Computed values

Task: estimate the HSE06 (partly with r2SCAN force constants) + T-matrix and Boltzmann transport result for B on Al's site in zinc-blende AlAs (F-43m) (neutral, 1e20 defects/cm³) (remark: the same calculation in r2SCAN missed its lab check).
Answer: κL (300 K, defect mass perturbation only) 90.1 W/(m·K) and LTC at 300 K with the defect modelled solely by changes in interatomic force constants 58.2 W/(m·K)

Task: estimate the r2SCAN + T-matrix and Boltzmann transport result for Ir on C's site in 4H-SiC (P63mc) (4H polytype, quasi-cubic (k) C site, charge +1, no free-carrier scattering, 1e20 defects/cm³, averaged over directions) (remark: this method missed its lab check on dopants that give free carriers).
Answer: κL (300 K, defect mass perturbation only) 131 W/(m·K)

Q: What does PBEsol (partly with r2SCAN force constants) + T-matrix and Boltzmann transport give for Zn incorporated on the Si sublattice in β-silicon nitride (charge -2, no free-carrier scattering, 1e20 defects/cm³, averaged over directions) (remark: the same calculation in r2SCAN missed its lab check on dopants that give free carriers; may not be converged in the phonon mesh; this method makes the pure crystal's conductivity far too high)?
A: The κL (300 K, defect mass perturbation only) is 111 W/(m·K).

Task: estimate the r2SCAN + T-matrix and Boltzmann transport result for a Fe interstitial defect in zinc-blende Ge₀.₅Si₀.₅ (F4̄3m, #216) (ordered model, neutral, 2 unpaired electrons, 1e20 defects/cm³) (remark: this method missed its lab check; leaves out scattering by the defect's spin or reorientation; the real, disordered material conducts heat much less well).
Answer: κ_lat at 300 K with defect-induced IFC changes alone (defect mass set to zero) 97.3 W/(m·K)

Task: estimate the HSE06 (partly with r2SCAN force constants) + T-matrix and Boltzmann transport result for a Ni interstitial defect in zinc-blende indium phosphide (F4̄3m, #216) (neutral) (remark: the same calculation in r2SCAN missed its lab check; rough, as an atom is too loosely held to be harmonic).
Answer: κL at 300 K with 1 × 10¹⁷ defects/cm³ 70.6 W/(m·K), lattice component of the thermal conductivity at 300 K with 1 × 10¹⁸ defects per cm³ 63.4 W/(m·K), lattice heat conductivity for 1 × 10¹⁹ defects per cubic centimeter at 300 K 43.2 W/(m·K), lattice thermal conductivity at 300 K for a defect concentration of 1 × 10²⁰ cm⁻³ 21.8 W/(m·K) and κL at 300 K with 1 × 10²¹ defects/cm³ 10.5 W/(m·K)

Q: What does PBEsol (partly with r2SCAN force constants) + T-matrix and Boltzmann transport give for B incorporated on the Ga sublattice in ZnInGaO₄ (indium gallium zinc oxide) (R3m, #160) (ordered model, charge +2, B relaxed off the site, no free-carrier scattering, 1e20 defects/cm³) (remark: the same calculation in r2SCAN missed its lab check on dopants that give free carriers; the defect's scattering is probably a little low; the real, disordered material conducts heat much less well)?
A: The κL (⊥ c, 300 K) is 16.5 W/(m·K) and the lattice thermal conductivity along the c axis at 300 K is 14.1 W/(m·K).

Task: estimate the HSE06 (partly with r2SCAN force constants) + T-matrix and Boltzmann transport result for F incorporated on the N sublattice in wurtzite gallium nitride (P6₃mc, #186) (neutral, F relaxed off the site, like an interstitial beside a vacancy, 1e20 defects/cm³, averaged over directions) (remark: the same calculation in r2SCAN missed its lab check; rough, as an atom is too loosely held to be harmonic).
Answer: κL (300 K, defect mass perturbation only) 238 W/(m·K) and LTC at 300 K with the defect modelled solely by changes in interatomic force constants 78.1 W/(m·K)

Task: estimate the PBEsol (partly with r2SCAN force constants) + T-matrix and Boltzmann transport result for As incorporated on the Ge sublattice in tetragonal germanium dioxide (charge +1, no free-carrier scattering, 1e20 defects/cm³, averaged over directions) (remark: the same calculation in r2SCAN missed its lab check on dopants that give free carriers; the defect's scattering is probably a little low; the change in the bonds probably reaches beyond the atoms calculated).
Answer: lattice thermal conductivity κL at 300 K for a boundary mean free path of 20 nm 13.5 W/(m·K), lattice thermal conductivity κL at 300 K for a boundary mean free path of 100 nm 24.2 W/(m·K) and lattice thermal conductivity κL at 300 K for a boundary mean free path of 1000 nm 36.2 W/(m·K)

Task: estimate the HSE06 (partly with r2SCAN force constants) + T-matrix and Boltzmann transport result for F incorporated on the As sublattice in zinc-blende gallium arsenide (F4̄3m, #216) (charge +2, F relaxed off the site, no free-carrier scattering, 1e20 defects/cm³) (remark: the same calculation in r2SCAN missed its lab check on dopants that give free carriers; the defect's scattering is probably a little low).
Answer: LTC at 300 K with the defect modelled solely by changes in interatomic force constants 18.2 W/(m·K)

Task: estimate the r2SCAN + T-matrix and Boltzmann transport result for Gd incorporated on the Mg sublattice in B1 magnesium oxide (charge +1, no free-carrier scattering, 1e20 defects/cm³) (remark: this method missed its lab check on dopants that give free carriers; the defect's scattering is probably a little low).
Answer: LTC at 300 K with the defect modelled solely by changes in interatomic force constants 43.3 W/(m·K)

Q: What does HSE06 (partly with r2SCAN force constants) + T-matrix and Boltzmann transport give for W incorporated on the Al sublattice in alpha-alumina (neutral, 3 unpaired electrons, averaged over directions) (remark: the same calculation in r2SCAN missed its lab check; leaves out scattering by the defect's spin or reorientation; may not be converged in the phonon mesh)?
A: The κL at 300 K with 1 × 10¹⁷ defects/cm³ is 37.3 W/(m·K), the lattice component of the thermal conductivity at 300 K with 1 × 10¹⁸ defects per cm³ is 37.0 W/(m·K), the lattice heat conductivity for 1 × 10¹⁹ defects per cubic centimeter at 300 K is 34.4 W/(m·K), the lattice thermal conductivity at 300 K for a defect concentration of 1 × 10²⁰ cm⁻³ is 24.7 W/(m·K) and the κL at 300 K with 1 × 10²¹ defects/cm³ is 10.7 W/(m·K).

Task: estimate the r2SCAN + T-matrix and Boltzmann transport result for a vacancy on the O sublattice of alpha-gallium oxide (neutral, 1e20 defects/cm³) (remark: this method missed its lab check; may not be converged in the phonon mesh; the change in the bonds probably reaches beyond the atoms calculated; a lower structure may have been missed; this charge state may not be the stable one).
Answer: κL (⊥ c, 300 K) 13.3 W/(m·K) and lattice thermal conductivity along the c axis at 300 K 15.1 W/(m·K)